Calculated properties

[r2SCAN+rVV10] lutetium platinum boride LuPt₂B in P6₂22: elongation of the equilibrium crystal habit = 1.1, degree of flatness of the equilibrium particle shape = 1, surface area fraction of the dominant form on the equilibrium crystal shape = 32 %, average surface energy of the equilibrium crystal shape = 2.18 J m-2, formation energy at a particle size of 5 nm = -0.799 eV per atom, particle sphericity from the Wulff construction = 0.96
[HSEsol] Be₈Si₈Sb₁₅Te in C2: E_f = 0.04 eV per atom